[HSE06] Sr3Al3Si2VO14 (space group No. 150) (remark: doubtful): electron effective mass = 2.60 m_e
[OFR2] delafossite CuYO2 (space group No. 166), ε_biax = +3% in the (0001) plane: electron effective mass = 0.69 m_e
[vdW-DF3-opt1] gallium tin oxide (GaSnO3) (space group No. 162): electron effective mass = 0.22 m_e
[PBEsol] NiAs-type MgTe (space group P63/mmc), +0.5% uniaxial strain along [1-100]: electron effective mass = 0.28 m_e